Calculated properties

fully dehydroxylated, siloxane-bridged α-quartz SiO2(0001) following uptake of 7.0 HBr/nm² on the clean surface, reaction HBr(g) → HBr(surface, split or whole), 1.44 nm² cell by HSE06//r2SCAN+rVV10 (remark: not checked against measurements; a rebuilt layer, which a real surface needn't reach) => average ΔE of reaction over the coverage range from zero to the present coverage -0.23 eV, mean reaction energy between 4.9 nm⁻² and this coverage 0.26 eV
gas-phase dissociative electron attachment e⁻ + B(OEt) → B + OEt⁻ by PBE0-D3(BJ)//ωB97X-D3(BJ) (remark: not checked against measurements) => 0 K thermochemical threshold energy 4.63 eV
intermediate along the protonolysis pathway TaI5(g) + N2H4(g) → Ta(NH2NH)I4(g) + HI(g), singlet, whose only reacting bonds are the old H-N and the new Ta-N by PBE0-D3(BJ)//ωB97X-D3(BJ) (remark: not checked against measurements) => ΔH_298 with respect to the isolated reactants -76.3 kJ mol⁻¹
amorphous In-Ga-Zn oxide (In:Ga:Zn = 2:1:2), O atom (neighbours Zn at 1.96 Å (which has 4 O), Zn at 2.06 Å (5 O), In at 2.11 Å (4 O), In at 2.17 Å (6 O)), defect-free, quenched sample 1, 1 eV broadening, energy scale calibrated to ZnO's measured peak by LAK with a full core hole on r2SCAN geometries (remark: not checked against measurements; a learned potential made the glass) => O K-edge peak absorption cross section (single peak) 1.26 Mb
low-density amorphous structure of InGaZnO4 at 5.24 grams per cubic centimetre, O atom (of a hydroxyl; neighbours In at 2.22 Å (which has 5 O), In at 2.25 Å (6 O), In at 2.30 Å (5 O); H at 0.969 Å; 0.97 Å from the defect) at interstitial H (charge +1; as a hydroxyl; nearest metals In at 2.6 Å, In at 2.7 Å, In at 2.7 Å, Zn at 2.7 Å and Zn at 3.6 Å), 1 eV broadening, energy scale calibrated to ZnO's measured peak by r2SCAN with a full core hole (remark: not checked against measurements; a learned potential made the glass) => O K-edge XAS peak cross-section (1st of 2 peaks) 1.68 Mb, O K-edge XAS intensity at the top of peak 2 of 2 (as a cross section) 0.83 Mb
gas-phase reaction InF3(OMe2) → InF3 + Me2O by a collision-limit estimate on CCSD(T)//PBE0-D3(BJ) (remark: not checked against measurements) => log10(k∞,max/s⁻¹) at 200 °C 4.1, log10(k∞,max/s⁻¹) at 300 °C 6.4, log10(k∞,max/s⁻¹) at 400 °C 8.0
rutile TiO2 with 2 Al for Ti and 1 O vacancy in 16 formula units, lowest arrangement found, (100) film at +2% biaxial strain, space group P1, the ideal rutile cell's axes by r2SCAN+rVV10 (remark: this method missed its lab check; the rutile cell can't hold a distortion that may lower it; the cell is polar, so this may be a frozen ferroelectric's response; r2SCAN+rVV10 missed a lab check of how strain shifts anatase's soft mode; undoped rutile TiO2 comes out much too soft) => soft phonon frequency for polarization along a 85 1/cm, ω_soft (E ∥ b) 85 1/cm, c-axis soft-mode frequency 103 1/cm, relative contribution of the soft mode to the lattice dielectric constant along a 0.19, proportion of the ionic dielectric response along b arising from the soft phonon 0.36, soft-mode dielectric strength normalised to the sum over all polar phonons (E ∥ c) 0.26
wurtzite InN in P63mc, As on In's site, charge +2, no free-carrier scattering, 1e20 defects/cm³, averaged over directions by PBEsol (partly with r2SCAN force constants) + T-matrix and Boltzmann transport (remark: the same calculation in r2SCAN missed its lab check on dopants that give free carriers; the host's gap nearly or wholly closes in this functional) => phonon thermal conductivity at room temperature with the defect's mass mismatch but unchanged force constants 87.7 W/(m·K)
zinc-blende GaAs, defect pair of N on the As site and a Ga vacancy (N_As–V_Ga), charge -2, spin 1/2, about C1 symmetry by PBEsol on HSE06 geometries => N↑ − N↓ summed over all As atoms 0.81 electrons, N↑ − N↓ summed over all Ga atoms 0.19 electrons, N↑ − N↓ summed over all N atoms 0.00 electrons
C1 Ti1 in Fm-3m, Au diffusion by exchange with a vacancy, on C's site, paired with a vacancy of C by PBEsol on r2SCAN geometries (remark: the same calculation in r2SCAN missed its lab check) => activation energy for diffusion with a frozen-in vacancy concentration 2.92 eV
clean Cu(111) surface, HfI4 adsorbed on a full inhibitor layer of ethanol (bound by EtOH → C2H5O* + ½ H2; 4.7 per nm²), less one molecule per cell,, 1.48 nm² cell by transition-state theory on rev-vdW-DF2//r2SCAN+rVV10 (remark: not checked against measurements; the inhibitors move aside, over an unknown barrier; with estimated vibrations) => Arrhenius activation energy for molecular desorption (250 °C) 3.05 eV, decadic logarithm of the molecular desorption rate constant in s⁻¹ at 150 °C -18.2, decadic logarithm of the molecular desorption rate constant in s⁻¹ at 250 °C -11.2, decadic logarithm of the molecular desorption rate constant in s⁻¹ at 350 °C -6.5
the reaction Al(acac)(CH3)* → Al(acac)* + CH3* on Al/Co-terminated CoAl(110), acac: acetylacetonate by rev-vdW-DF2 (remark: this method puts whole depositions too far uphill; the program warned about an electronic state) => ΔE of reaction with adsorbates at infinite separation 0.13 eV
Au2 Ge2 Sr1 in I4/mmm, r2SCAN structure by HSE06 hybrid DFT => ρ₀λ product along a (constant mean free path approximation) 17.6 ×10⁻¹⁶ Ω m², ρ₀λ product along c (constant mean free path approximation) 10.9 ×10⁻¹⁶ Ω m², ρ·λ (constant-MFP model, with ρ taken as 3/Tr σ) 14.6 ×10⁻¹⁶ Ω m²
Al3 Os2 in I4/mmm, 0.2 at.% excess Al by r2SCAN + transition-state theory with r2SCAN vibrations (remark: this method missed its lab check on diffusion in compounds; a lower path may exist; uses lower magnetic states in which it wasn't relaxed) => E_a(Os, ∥ c, 300 °C) for net transport, non-tracer 3.71 eV, log₁₀ of the c-axis Os diffusivity for net mass transport (not the tracer diffusivity) in cm²/s at 100 °C -54.5, log₁₀ of the c-axis Os diffusivity for net mass transport (not the tracer diffusivity) in cm²/s at 300 °C -36.9, log₁₀ of the c-axis Os diffusivity for net mass transport (not the tracer diffusivity) in cm²/s at 400 °C -32.1, Arrhenius pre-exponential term for net Os transport diffusivity along [001], not tracer diffusivity 5e-05 cm²/s, activation volume ΔV* of the net-transport diffusion coefficient of Os along c (not the tracer coefficient) 0.77 atomic volumes
a-InGaZnO (In:Ga:Zn = 1:3:6), O atom (bonded to 2 Ga; 3.86 Å from the defect) at an O vacancy holding one H (charge -1; as H on metal; the missing O was bonded to 2 Ga and 1 Zn; nearest metals Ga at 1.8 Å, Zn at 2.0 Å, Ga at 2.4 Å, Zn at 2.5 Å and Zn at 3.1 Å) by r2SCAN meta-GGA (remark: not checked against measurements; a learned potential made the glass; it may ionize in a larger cell; metals trap two of the electrons, and in HSE06 such forms are almost never as stable as charge +1; without the cell's charged background, about 0.2 eV higher per unit of positive charge; with the core hole its sign may differ) => initial-state O 1s core-level binding energy shift relative to the O average in the defect-free film -0.58 eV, initial-state ΔBE(O 1s) vs. the same atom without the defect 0.10 eV
Al3 Zr1 in I4/mmm, Al vacancy (V_Al), D023 structure by RPBE + transition-state theory with r2SCAN vibrations (remark: the same calculation in r2SCAN missed its lab check on diffusion in compounds) => log10 D_defect (cm²/s) at 300 °C, in-plane (⊥ c) -10.1
Ruddlesden-Popper Ba4Sn3O10, stress-free, space group I4/mmm, the ideal Ruddlesden-Popper cell's axes a ≤ b by DFT-LDA (remark: the same calculation in PBEsol on the r2SCAN+rVV10 structure missed its lab check) => electronic dielectric constant along a 4.56, clamped-ion permittivity along the b axis 4.56, optical permittivity ε_∞ along c 4.62
oxygen interstitial defect in amorphous In-Ga-Zn oxide of metal composition In:Ga:Zn = 1:1:4, at a site where it rests at charge 0 as a peroxide ion, with O bonded to Zn at 2.03 Å, Zn at 2.10 Å, Zn at 2.11 Å, and O bonded to Zn at 1.96 Å, In at 2.26 Å by HSE06 hybrid DFT (remark: a learned potential made the glass; not checked against measurements, and a related check on crystals missed; a single hole may be bound too weakly; one site in one model) => U_eff -0.82 eV
the aqueous cleavage of the Si-F bond of Si(SiH3)3-F (a cluster model of silicon after a halogen's etch) by HO2⁻ (keeping its O-O bond), 3 further explicit waters, etchant at 1 mol/L, associative path by r2SCAN-D4/SMD//B3LYP-D4 (remark: this method missed its lab check) => Gibbs free energy of association of the separated reactants into the reactant complex at 25 °C 17.2 kJ mol⁻¹, ΔG of TS1 for Si-O bond formation at 25 °C with respect to the separate reactants 34.4 kJ mol⁻¹, Gibbs free energy of the intermediate (adduct) relative to the separated reactants at 25 °C -27.4 kJ mol⁻¹, Gibbs free energy of TS2 (Si–F bond cleavage) relative to the separated reactants at 25 °C 0.2 kJ mol⁻¹, relative Gibbs energy of the post-reaction complex (25 °C, separated reactants as zero) -18.5 kJ mol⁻¹
gas-phase dissociative electron attachment e⁻ + SiMe3(acac) → SiMe2(acac)⁻ (rearranged) + CH3, acac: acetylacetonato by r2SCAN-D4//ωB97X-D3(BJ) (remark: not checked against measurements) => 0 K thermochemical threshold energy 1.68 eV
SiHCl2(a) → SiCl2(a) + H(a) on the Ir(111) facet by rev-vdW-DF2 (remark: the saddle is mainly another motion than the bond's breaking) => Si–H distance in the transition state, breaking bond 1.51 Å, rigid-slab imaginary frequency at the first-order saddle point, given as a positive number 54 1/cm, net atomic Bader charges summed over the adsorbate in the transition state 0.42 e, zero-point vibrational energy correction to the forward reaction barrier -0.02 eV
(0001)-oriented wurtzite AlN between shorted (111)-oriented aluminum electrodes, 8 cation planes thick, fcc Al strained to fit the film, abrupt single-domain model, polarized from bottom to top, with one N moved from the film's outermost layer into the electrode at the bottom interface, one per 58 Å², neutral cell, planes counted from the interface that the polarization points away from by r2SCAN+rVV10 (remark: not checked against measurements; an electrode reconstructed) => out-of-plane polar cation–anion displacement in cation layer 1 0.58 Å, out-of-plane polar cation–anion displacement in cation layer 2 0.59 Å, out-of-plane polar cation–anion displacement in cation layer 3 0.59 Å, out-of-plane polar cation–anion displacement in cation layer 4 0.59 Å, out-of-plane polar cation–anion displacement in cation layer 5 0.59 Å, out-of-plane polar cation–anion displacement in cation layer 6 0.59 Å
single F-for-O substitution in an amorphous oxide with cation composition In:Ga:Zn = 5:1:3, charge +1, as a fluoride ion, with F bonded to Ga at 2.00 Å, In at 2.39 Å, In at 2.47 Å by r2SCAN meta-GGA (remark: a learned potential made the glass) => harmonic wavenumber of the highest localised defect vibration (host immobilised) 326 1/cm, net charge on that F (Bader partitioning) -0.81 e
CH3I(a) → CH3(a) + I(a) on Al3Sc(111)-Al/Sc by harmonic transition-state theory on rev-vdW-DF2 (remark: this method missed its lab check on barriers) => decadic logarithm of the forward rate coefficient in s⁻¹ at 200 °C 6.2, decadic logarithm of the forward rate coefficient in s⁻¹ at 300 °C 7.3, decadic logarithm of the forward rate coefficient in s⁻¹ at 400 °C 8.2, log10 k_b (s⁻¹ per site, unit coverages) at 300 °C -5.5, log10 of the probability of reaction per surface impingement from the gas at 300 °C -1.2
fcc Rh(100) roughened by 0.5 monolayer of its own atoms on random lattice sites, mean of 2 samples, 116 Å² surface cell by PBEsol + Boltzmann transport (remark: the same calculation in r2SCAN missed its lab check) => diffusivity of surface scattering, 1 - p (0 if perfectly specular) 0.853, Δρ·d per surface, thick-film limit 5.72 μΩ cm nm
HfO2/SiO2 on Si(001) (model 2), Si atom (bonded to 4 Si at 2.35 to 2.38 Å; 1.7 Å into the Si from the Si/SiO2 interface at the channel's lower face) in a stack by PBEsol ΔSCF on HSE06 geometries (remark: atoms' shifts narrowly missed their lab check; one small model of the interface; the frozen core made Si's shifts 12% too large in test molecules) => Si 2p chemical shift from the average binding energy in the bulk-like region of the elemental Si -0.13 eV, initial-state (IS) term of the Si 2p core-level shift (CLS) with the mean line inside the Si taken as zero -0.21 eV, final-state (relaxation) component of the Si 2p chemical shift referenced to the mean peak position inside the silicon 0.08 eV
gaseous ZrEt, name: ethylzirconium by r2SCAN-D4//ωB97X-D3(BJ) (remark: not checked against measurements) => first VDE of the corresponding monoanion 0.71 eV
surface reaction cyclo[CH2CH2CH2CH2CH2]* → cyclo[CH2CH2CH2CH2CH]* + H* over the Si-terminated (10-12) plane of TaSi2 by r2SCAN+rVV10//rev-vdW-DF2 (remark: the same calculation in rev-vdW-DF2 missed its lab check; the barrier may be too low, as DFT didn't follow the whole path) => activation energy from the adsorbed reactant 1.22 eV, apparent activation barrier, referenced to the gas-phase reactant 0.79 eV
a-InGaZnO (In:Ga:Zn = 2:1:3), Zn atom (neighbours O at 1.91, 1.98, 2.02 and 2.09 Å; H at 1.83 Å; nearest metal Zn at 2.87 Å; 1.83 Å from the defect) at interstitial H (charge 0; as H on metal; nearest metals Zn at 1.8 Å, Zn at 1.9 Å, Zn at 2.6 Å, Ga at 2.6 Å and Zn at 3.0 Å) by LAK on r2SCAN geometries (remark: a learned potential made the glass; the structure isn't a minimum in HSE06; the isotropic part lacks core polarization; this form is never the stable one in HSE06) => ⁶⁷Zn isotropic hyperfine parameter A_iso -24.3 MHz, principal ⁶⁷Zn hyperfine coupling constant of smallest magnitude -9.5 MHz, intermediate-magnitude principal component of the zinc-67 hyperfine interaction -28.0 MHz, largest-magnitude ⁶⁷Zn A-tensor principal component -35.2 MHz
vacuum-separated Hf0.5Zr0.5O2 (111) slab containing 5 cation layers and constructed from the monoclinic structure (space group P21/c), Hf and Zr in alternate planes, with 1 HCl taken up on each face per 49 Å² cell by r2SCAN+rVV10 (remark: not checked against measurements; sensitive to the arrangement of H) => effective coordination number (ECN) in cation layer 1, counting from the face with higher E_vac 5.9, effective coordination number (ECN) in cation layer 2, counting from the face with higher E_vac 6.6, effective coordination number (ECN) in cation layer 3, counting from the face with higher E_vac 6.7, effective coordination number (ECN) in cation layer 4, counting from the face with higher E_vac 6.6, effective coordination number (ECN) in cation layer 5, counting from the face with higher E_vac 5.9
Ti in P6_3/mmc, N interstitial (N_i), under 1 bar of N2, if no compound forms by PBEsol on rescaled r2SCAN geometries (remark: the same calculation in r2SCAN missed its lab check on heats of solution; beyond the dilute limit, so only a formal value) => log₁₀ c_eq (dissolved N atoms per host atom, T = 100 °C) 51.4, log₁₀ c_eq (dissolved N atoms per host atom, T = 400 °C) 26.4, log₁₀ c_eq (dissolved N atoms per host atom, T = 800 °C) 15.0
tetragonal (P42/nmc) ZrO2:Sr with Sr at a cation-site fraction of 9.38% and compensating V_O at an O-site fraction of 4.69%, stress-free, one quasi-random Zr29Sr3O61 cell by DFT (PBEsol) (remark: not checked against measurements; the tetragonal cell is distorted, and is tetragonal only on average; the cell is held, and may deform if free; nearer to cubic than to tetragonal) => average high-frequency dielectric constant ε_∞ 5.33